Simulation summary

Q: What does HSE06 ΔSCF on r2SCAN geometries give for an In atom (with a share of the trapped electrons; neighbours O at 2.20, 2.25, 2.41 and 2.44 Å; nearest metal Zn at 2.67 Å; 2.06 Å from the defect) at an O vacancy holding one H (charge -1; as H on metal; the missing O was bonded to 2 In, 1 Ga and 1 Zn; nearest metals In at 2.1 Å, Ga at 2.1 Å, Zn at 2.2 Å, In at 2.3 Å and Zn at 3.3 Å) in non-crystalline InGaZnO4 (remark: not checked against measurements; a learned potential made the glass; it may ionize in a larger cell; metals trap two of the electrons, and in HSE06 such forms are almost never as stable as charge +1; without the cell's charged background, about 0.2 eV higher per unit of positive charge)?
A: The core-level In 3d binding-energy shift (relative to its element's mean in the defect-free film) is -0.67 eV.

Q: What does harmonic transition-state theory on r2SCAN+rVV10//rev-vdW-DF2 give for the reaction Mo(OH)* + H* → Mo* + H2O* on Mo(321) (remark: the same calculation in rev-vdW-DF2 missed its lab check on barriers; the saddle is only one stage's, and another may be higher; DFT didn't follow the whole path)?
A: The log10 of the forward rate constant in s⁻¹ (200 °C, per site at unit coverages) is -7.8, the log10 of the forward rate constant in s⁻¹ (300 °C, per site at unit coverages) is -3.9, the log10 of the forward rate constant in s⁻¹ (400 °C, per site at unit coverages) is -1.3 and the log10 of the backward rate constant in s⁻¹ (300 °C, per site at unit coverages) is 10.9.